crystal & system & method & remark & result \\
\hline
gaseous PtCl & name: platinum monochloride & PBE0-D3(BJ)//ωB97X-D3(BJ) & not checked against measurements; includes a large, rough spin-orbit shift & adiabatic ionization energy 9.47 eV; VEA 2.16 eV; adiabatic electron affinity 2.16 eV; E(neutral) − E(anion) at the anion's equilibrium geometry 2.17 eV \\
(0001) surface of β-Si₃N₄ covered by 6.0 NH₂ and 6.0 NH per nm² & reaction N-Hf(NH2)2(NMe2)* + NH3 → N-Hf(NH2)3* + HNMe2 (co-reactant's ligand exchange; following N-H* + Hf(NMe2)4 → N-Hf(NMe2)3* + HNMe2 and then N-Hf(NMe2)3* + NH3 → N-Hf(NH2)(NMe2)2* + HNMe2 and then N-Hf(NH2)(NMe2)2* + NH3 → N-Hf(NH2)2(NMe2)* + HNMe2; the grafted Hf is bonded to one N, one NH and one NH2 of the surface), 1.50 nm² cell & r2SCAN+rVV10 & - & transition-state interatomic distance of the H–N bond made in the reaction 1.32 Å; transition-state interatomic distance of the Hf–N bond made in the reaction 2.26 Å; TS bond length of the N–H bond that is cleaved 1.28 Å; TS bond length of the Hf–N bond that is cleaved 2.28 Å; lower bound on the magnitude of the imaginary frequency at the transition state 1227 1/cm \\
elementary step N(CH₃)₂* + O* → CH₃NCH₂* + OH* on Ru(0001) & - & r2SCAN+rVV10//rev-vdW-DF2 & not checked against measurements & Δ_rE for separately adsorbed species 0.44 eV \\
cleavage of the Si–O bond in the borosilicate glass model cluster SiF₃–OB(OH)₂ by aqueous HF in the presence of H₃O⁺ & 3 further explicit waters, etchant at 1 mol/L, its parts already together, associative path & PBE0-D3(BJ)/SMD//B3LYP-D4 & this method missed its lab check & Gibbs free energy of association of the separated reactants into the reactant complex at 25 °C 30.9 kJ mol⁻¹; ΔG at 25 °C from the separated reactants to the first transition state (Si–F bond formation with hydrogen transfer) 50.7 kJ mol⁻¹; G(first intermediate, adduct) − G(separated reactants) at 25 °C 15.7 kJ mol⁻¹; G_rel of intermediate 2 (adduct, 25 °C, reference: reactants at infinite separation) 25.6 kJ mol⁻¹; Gibbs free energy of TS3 (Si-O bond cleavage) relative to the separated reactants at 25 °C 29.6 kJ mol⁻¹; Gibbs energy ΔG of the post-reactive complex relative to the reactants at infinite separation (25 °C) 18.7 kJ mol⁻¹ \\
Si–C bond cleavage in the SiC or SiCO cluster model Si(CH₂SiH₃)₂(OH)-CH₂SiH₃ by OH⁻ in aqueous solution & 3 further explicit waters, etchant at 1 mol/L, associative path & ωB97M-V/SMD//B3LYP-D4 & this method missed its lab check; the change with temperature is unreliable & ΔG‡ at 80 °C (maximum rise in G from the reactants or any prior minimum) 126.0 kJ mol⁻¹; per-bond log10 TST rate (rate in s⁻¹) for 1 M etchant at T = 80 °C -5.8 \\
Cl loss from SiCl₂CH₃* to give SiClCH₃* and Cl* on Si-terminated C49-TiSi₂(021) (a axis shortest, b axis longest) & - & r2SCAN+rVV10//rev-vdW-DF2 & the same calculation in rev-vdW-DF2 missed its lab check; the saddle is mainly another motion than the bond's breaking & E_TS − E_IS, with the adsorbed reactant as initial state 0.66 eV \\
the reaction SiH2N(C(CH3)(NCH3))(CH3)* → SiHN(C(CH3)(NCH3))(CH3)* + H* on Sc/Si-terminated ScSi(010) (axes c < a < b) & - & optB88-vdW//rev-vdW-DF2 & the same calculation in rev-vdW-DF2 missed its lab check; the program warned about an electronic state; no saddle, as the path falls straight to the products & activation energy along the proposed path, from the adsorbed reactant 0.50 eV \\
[Cu(OH)(H₂O)₅]+ in water & octahedral, doublet & ωB97M-V/SMD//B3LYP-D4 with no outer waters & - & net atomic charge of copper from intrinsic atomic orbitals 1.43 e; average net charge per water ligand from IAO population analysis 0.06 e; net IAO charge on coordinated hydroxide -0.75 e; IAO partial charge of the most positively charged hydrogen atom 0.438 e; spin population at the Cu center 0.77 \\